Calculated properties

monoclinic Ta5Mo3 (P2/m) by r2SCAN => Fermi-level density of states 0.77 per eV per atom
trigonal LiYPt2Ga2 (P-3m1) by r2SCAN => Fermi-level density of states 0.41 per eV per atom
rhombohedral LaPdPtZn (R3m) by r2SCAN => Fermi-level density of states 0.36 per eV per atom
hexagonal ZrBe5 (P6/mmm) by r2SCAN => Fermi-level density of states 0.27 per eV per atom
hexagonal Ag6AuSn (P-6m2) by r2SCAN => Fermi-level density of states 0.25 per eV per atom
tetragonal Sr2AgGa4Ge3 (P-4m2) by r2SCAN => Fermi-level density of states 0.30 per eV per atom
SmCuSn (P63mc) by r2SCAN => Fermi-level density of states 0.13 per eV per atom
ScHf6N8 (Fm-3m) by r2SCAN => Fermi-level density of states 0.12 per eV per atom